Computed values

| Formula | Symmetry | Functional | Result |
|---|---|---|---|
| Y3SiN4H | I4/mcm, #140 | r2SCAN meta-GGA | density 5.45 g/cm³; energy above competing phases 42 meV/atom; cohesive energy 5.85 eV/atom |
| FePt2Be | P4/mmm, #123 | r2SCAN meta-GGA | density 14.96 g/cm³; energy above competing phases -2 meV/atom; cohesive energy 5.52 eV/atom; states at Fermi level 0.34 per eV per atom |